Simulation summary

KHSe3 (100) surface (space group P-1), 18.9 Å thick film by DFT-HSE06 -> calculated E_gap 1.76 eV